* TaFe4Sn in F-43m: r²SCAN minimum Fe–Fe interatomic distance 2.45 Å, distance between the nearest iron and tin atoms 2.88 Å, distance between the nearest tantalum and iron atoms 2.88 Å
* Mg14NiGa in Amm2: r²SCAN distance between the nearest magnesium and nickel atoms 2.79 Å, distance between the nearest magnesium and gallium atoms 2.84 Å, minimum Mg–Mg interatomic distance 2.95 Å
* EuCoP2O7 in P-1, No. 2: r²SCAN+U distance between the nearest phosphorus and oxygen atoms 1.50 Å, distance between the nearest cobalt and oxygen atoms 2.05 Å, distance between the nearest europium and oxygen atoms 2.49 Å
* RbCd2F6 in P-31m: r²SCAN distance between the nearest cadmium and fluorine atoms 2.18 Å, distance between the nearest rubidium and fluorine atoms 2.84 Å
* MnFeGe in Pnma: r²SCAN distance between the nearest iron and germanium atoms 2.38 Å, distance between the nearest manganese and germanium atoms 2.56 Å
* AgZn2Al in R-3m, No. 166: r²SCAN distance between the nearest zinc and aluminum atoms 2.71 Å, distance between the nearest silver and zinc atoms 2.74 Å
* La2Zn3Ga5 in P-4m2, No. 115: r²SCAN distance between the nearest zinc and gallium atoms 2.46 Å, minimum Zn–Zn interatomic distance 2.54 Å, minimum Ga–Ga interatomic distance 2.61 Å, distance between the nearest lanthanum and gallium atoms 3.29 Å
* K2TlUBr6 in C2/m, No. 12: r²SCAN+U distance between the nearest uranium and bromine atoms 2.92 Å, distance between the nearest thallium and bromine atoms 3.24 Å, distance between the nearest potassium and bromine atoms 3.30 Å